DFT results

monoclinic Y3PtNi8 (Cm), v_Y^× defect (next to 12 Ni, 1 Pt and 3 Y), 36-atom simulation cell | r²SCAN | mean radial shift ⟨Δr⟩ of the defect's first neighbours (negative if inward): -0.074 Å | largest displacement magnitude among host-lattice atoms: 0.585 Å
monoclinic Mg4Pd2Sn5 (P2/m), v_Mg^× defect (next to 4 Pd), 33-atom simulation cell | HSEsol | N(E) within ~0.4 eV of EF: 0.326 states/eV per atom